Computed values

Calculations on Si3N4 (P2/m) with DFT-r2SCAN yield a G-modulus of 95 GPa and an E-modulus of 241 GPa. Experimentally, Si3N4 (P63/m) has a Young's modulus of 290 GPa (hot-pressed engineering ceramic). Experimentally, Si3N4 (phase not stated) has a shear modulus of 120 GPa (ceramic, hot-pressed, porosity below 0.1%). Calculations on Ca2HBr2F (No. 115) with DFT-r2SCAN yield a density of 3.52 g/cm^3, an energy relative to competing phases of 7 meV atom⁻¹ and a cohesive energy E_c of 4.08 eV per atom. With DFT-r2SCAN, we obtain for a (11-20)-oriented NiAs-type BeTe surface (No. 194) an E_vac − E_F of 5.89 eV. Calculations on NaSrCa2Nb4O12 (Pm) with DFT-r2SCAN yield an atomic volume of 12.3 Å³/atom. Calculations on ScNb3O8 (P-4m2) with DFT-r2SCAN yield a density of 4.98 g/cm^3, an energy relative to competing phases of 83 meV atom⁻¹, a cohesive energy E_c of 6.83 eV per atom and a DOS at E_F of 0.17 per eV per atom. With DFT-r2SCAN, we obtain for HfTe (P-6m2) an incompressibility of 108 GPa. With DFT-r2SCAN, we obtain for NaIO3 (R3c) an electronic contribution to the dielectric constant from r2SCAN of 3.36. Calculations on Tl12GeO4(TeO3)4 (No. 217) with r2SCAN with independent particles and HSE06's gap, at long wavelengths yield a static birefringence Δn (IPA) of 0.000 and a zero-frequency IPA refractive index n(0) of 2.21. Calculations on Sr2Y6SbSe7 (Fm-3m) with DFT-PBEsol yield an incompressibility of 72 GPa. Calculations on La4S2Br3 (P-3m1) with vdW-DF3-opt2 yield a formation energy of -1.97 eV per atom. With DFT-r2SCAN, we obtain for HfSe (P-6m2) a current spin polarisation (positive for majority spin) of 0.00 %, a ħω_p (minimum over directions) of 0.88 eV, a maximum directional plasma frequency ω_p,max of 1.18 eV, a resistivity–mean free path product of 208.4 10⁻¹⁶ Ω m², a best-axis resistivity scaling figure of merit ρ_0 × λ of 178.1 10⁻¹⁶ Ω m² and a resistivity times electron mean free path along the axis where the product is largest of 227.7 10⁻¹⁶ Ω m². Calculations on LaGaAlN3 (Cc) with DFT-r2SCAN yield an atomic volume of 13.6 Å³/atom. Calculations on K2MgNb4O8 (R-3m) with DFT-HSE06 yield a theoretical VBM–CBM gap of 2.15 eV. With MPB, on r2SCAN with the gap of HSE06, we obtain for SrLaNb2O3N3 (Pmc21) a minimum pitch between two waveguides at 633 nm of 630 nm. With Boltzmann equation in r2SCAN+rVV10, with Mg's mass set to 112.4, we obtain for MgCdSb4 (F222) (temperature: 300, mass of: Mg, mass: 112.4) an average lattice thermal conductivity at 300 K (BTE, r2SCAN) with the atomic mass of one element changed of 1.87 W/m-K, a maximum directional κ_L at 300 K from the r2SCAN phonon Boltzmann transport equation with one element's mass modified of 2.55 W/m-K, a lowest directional κ_L at 300 K (r2SCAN, phonon BTE, mass of one element altered) of 1.29 W/m-K, a ratio of κ_ph along the most conductive direction to that along the least conductive at 300 K with one element assigned a different mass (Boltzmann transport, r²SCAN meta-GGA) of 1.98, a mean phonon thermal conductivity of the isotopically pure crystal at 300 K from the Boltzmann transport equation in r2SCAN, with the mass of one element altered of 1.88 W/m-K and a mean relative phonon linewidth at 300 K (BTE, r2SCAN, one element's mass changed) of 2.22 %. Calculations on Ca2Ga2O5 (No. 46) (wavelength: 248, thickness: 2000, diameter: 80, bias: 5, gap: HSE06, bands: semilocal) with AMSET (on r2SCAN's bands) yield a photodiode electron mobility μ_n of 112.6 cm2/V·s and a photodiode hole mobility μ_h of 17.6 cm2/V·s. Calculations on ordered AgGeSbSe2.5S0.5 (No. 7) with MPB, on r2SCAN with the gap of HSE06 yield a minimum pitch between two waveguides at 1550 nm of 886 nm. Calculations on Ra4Ba4PtHf7O24 (P-3m1) with the Bethe-Salpeter equation (on r2SCAN's bands) yield a BSE binding energy of the lowest singlet exciton of 1.923 eV, an energy difference ΔE between the first non-dark singlet state and the lowest singlet state of 1536 meV and an exciton singlet–triplet splitting of 381.4 meV. Calculations on Li8Ag4BiSb3 (No. 215) with r2SCAN+rVV10 yield a G-modulus of 23 GPa and an E-modulus of 60 GPa. Calculations on Li5Al10Nb3V2N20 (P21) with DFT-r2SCAN yield an atomic volume of 11.1 Å³/atom. With r2SCAN+rVV10, we obtain for Ga4GeS4 (No. 82) an incompressibility of 47 GPa. With DFT-r2SCAN, we obtain for OsIr2Al2Ge5 (No. 139) an a* minus b* in the CIE L*a*b* colour space of 6.0. Calculations on Zr2GaN (No. 194) with DFT-r2SCAN yield an atomic volume of 16.1 Å³/atom. With r2SCAN+U, we obtain for ziesite (Cu2V2O7) (remark: without LO-TO splitting) a highest-frequency Γ mode without LO–TO splitting of 986 cm^-1.